{"formula": "amorphous InGaZnO_x (In/Ga/Zn molar ratio 2/2/1)", "case": "12 non-hydroxyl O atoms (those within 4 Å of the defect) at interstitial H (charge -1; as a hydroxyl; nearest metals Ga at 2.7 Å, Zn at 2.7 Å, In at 2.9 Å, In at 2.9 Å and In at 3.1 Å)", "xc": "r2SCAN", "remark": "not checked against measurements; a learned potential made the glass; metals trap two of the electrons, and in HSE06 such forms are almost never as stable as charge +1; without the cell's charged background, about 0.2 eV higher per unit of positive charge", "mean initial-state O 1s binding-energy shift (relative to the same atoms without the defect) [eV]": -0.01}
{"formula": "α-cristobalite SiO2(101) with 4.9 single silanols per nm²", "case": "reaction O-Sn(NMe2)3* + NH2 → O-Sn(NMe2)2(NMeCH2)* + NH3 (hydrogen abstraction by a radical; following O-H* + Sn(NMe2)4 → O-Sn(NMe2)3* + HNMe2; the grafted Sn is bonded to one O of the surface), 1.63 nm² cell", "xc": "transition-state theory on RPBE//r2SCAN+rVV10", "remark": "not checked against measurements; a lower path may exist; depends on whether the radical takes a hydrogen bond", "log10 of the rate of crossing the barrier in s⁻¹ (from the gas at 1 Torr, per free site, 100 °C)": 4.0, "log10 of the rate of crossing the barrier in s⁻¹ (from the gas at 1 Torr, per free site, 200 °C)": 3.8, "log10 of the rate of crossing the barrier in s⁻¹ (from the gas at 1 Torr, per free site, 300 °C)": 3.7, "log10 of the rate of crossing the barrier in s⁻¹ (from the gas at 1 Torr, per free site, 400 °C)": 3.7}
{"formula": "gas-phase reaction Ru(chd)(CO)3 → Ru(chd)(CO)2 + CO", "case": "chd: 1,3-cyclohexadiene", "xc": "optB88-vdW//PBE0-D3(BJ)", "remark": "the same calculation in ωB97M-V missed its lab check", "reaction enthalpy at 298 K [kJ/mol]": 170.0}
{"formula": "Ge substituting for In, with H added, near the a-HfO2/a-In2O3 interface", "case": "depth in a-In2O3 = 3.1 Å, relative to interface 1", "xc": "r2SCAN", "remark": "one site in one model; not checked against measurements", "binding energy (positive if bound) relative to a free H atom (charge +2 before and after) [eV]": 4.71}
{"formula": "gaseous nBu", "case": "name: butyl radical", "xc": "ωB97M-V without VV10//ωB97X-D3(BJ)", "remark": "not checked against measurements", "mean static electronic polarizability [Å³]": 7.98}
{"formula": "electron-impact cracking of ZnH(NH2) gas to ZnH⁺ + NH2 + 2e⁻", "xc": "ωB97M-V//ωB97X-D3(BJ)", "remark": "not checked against measurements", "thermochemical threshold energy at 0 K [eV]": 11.45}
{"formula": "TlBi2", "sg": "P6/mmm", "case": "r2SCAN structure", "xc": "PBEsol", "remark": "without dispersion, so weakly bound layers or chains may lie too far apart; the lattice has imaginary phonons at 295 K in one or more functionals", "ballistic conductance per area (across the (0001) plane) [×10¹⁵ S/m²]": 0.700, "ballistic conductance per area (across the (10-10) plane) [×10¹⁵ S/m²]": 0.617, "ballistic conductance per area (across the (11-20) plane) [×10¹⁵ S/m²]": 0.642, "ballistic conductance per area (across the (10-11) plane) [×10¹⁵ S/m²]": 0.771}
{"formula": "OH-terminated wz-CoO(0001), 5.7 bridge-bonded OH per nm², a model for cobalt's native oxide", "case": "reaction HfCl4 → HfCl3* + Cl* at a full inhibitor layer of aniline (bound by aniline + OH* → C6H6N* + H2O; 3.6 per nm²), less one molecule per cell,, 1.40 nm² surface unit cell", "xc": "r2SCAN+rVV10", "reacting Hf-O distance at the transition state [Å]": 2.02, "reacting Cl-Co distance at the transition state [Å]": 2.28, "reacting Hf-Cl distance at the transition state [Å]": 3.27}
{"formula": "polar Pca2₁ ZrO2 with cation-site fractions of 3.12% La and 3.12% Nb", "case": "fully relaxed, one Zr30LaNbO64 SQS, lowest unconstrained polarization switching pathway found for 32 f.u.", "xc": "r2SCAN+rVV10", "volume per cation site (at the transition state) [Å³]": 34.26, "theoretical band gap (at the transition state) [eV]": 3.85}
{"formula": "gas-phase dissociative electron capture by [BBr3(thf)] producing [BBr3]⁻ and neutral tetrahydrofuran", "case": "thf: tetrahydrofuran", "xc": "ωB97M-V//ωB97X-D3(BJ)", "remark": "not checked against measurements", "thermochemical threshold energy at 0 K [eV]": 0.09}
{"formula": "gaseous TaCl4(NEt2)", "case": "name: tetrachloro(diethylamido)tantalum", "xc": "ωB97M-V//ωB97X-D3(BJ)", "N 2p share of the orbital emptied by vertical ionization [%]": 53, "Cl 3p share of the orbital emptied by vertical ionization [%]": 19, "C 2p share of the orbital emptied by vertical ionization [%]": 12, "Ta 5d share of the orbital emptied by vertical ionization [%]": 8, "H 1s share of the orbital emptied by vertical ionization [%]": 6, "root-mean-square radius of the orbital emptied by vertical ionization [Å]": 2.0}
{"formula": "O at the coincidence interface of Ru(0001) with O-terminated α-quartz SiO2(0001)", "case": "solute on an Ru site 1.7 Å from the interface, one per 0.82 nm², 13:4 cell match, 13.9° rotation, SiO2 strain -0.9% and -0.9%", "xc": "r2SCAN", "remark": "not checked against measurements; an idealized interface, with no sites tried inside the SiO2", "segregation energy from an interstitial site in bulk Ru (negative if bound) [eV]": -2.21}
{"formula": "one Li atom on free-standing monolayer 1T-ZrS2 with one S vacancy in the upper face", "xc": "RPBE on r2SCAN+rVV10 geometries", "remark": "the same calculation in r2SCAN+rVV10 missed its lab check", "binding energy (at its deepest site, against the free atom, positive if bound) [eV]": 2.75, "energy relative to the free atom (at the transition state for passing through) [eV]": -0.65, "energy relative to an adatom on the pristine sheet (at its deepest site) [eV]": 0.08, "energy relative to an adatom on the pristine sheet (at the transition state for passing through) [eV]": 2.18}
{"formula": "amorphous InGaZnO4 with 6.9 OH per nm²", "case": "surface Ga atom (bonded to 4 O; 2.5 Å below the surface's top heavy atom; one of 2 alike)", "xc": "r2SCAN ΔSCF on r2SCAN+rVV10 geometries", "remark": "its lab check passed, but had no case like this; one small patch, and a learned potential made the glass; the surface is metastable, as it has a lower form", "core-level Ga 2p3/2 binding-energy shift (relative to the substrate's own line) [eV]": 0.51, "initial-state part of the Ga 2p3/2 shift (relative to the substrate's own line) [eV]": 0.31, "final-state (screening) part of the Ga 2p3/2 shift (relative to the substrate's own line) [eV]": 0.20}
{"formula": "gaseous CBr", "xc": "PBE0-D3(BJ)", "dipole moment [D]": 1.54, "HOMO energy [eV]": -6.45, "theoretical HOMO-LUMO gap [eV]": 2.97, "zero-point energy [kJ/mol]": 4.4, "standard entropy at 298 K [J/(mol K)]": 233, "harmonic wavenumber of the strongest infrared band [cm-1]": 742}
{"formula": "AlN (aluminum nitride)", "sg": "P63mc, no. 186", "case": "wurtzite, [2-1-10] tension at a fixed hydrostatic pressure of 8 GPa, other stress components relaxed, stress and strain relative to the hydrostatic state", "xc": "r2SCAN", "volume change (at 1% tensile strain) [%]": 0.5, "volume change (at 2.5% tensile strain) [%]": 1.1, "volume change (at 5% tensile strain) [%]": 1.9, "volume change (at 7.5% tensile strain) [%]": 2.5, "volume change (at 10% tensile strain) [%]": 2.9, "volume change (at 12.5% tensile strain) [%]": 2.9}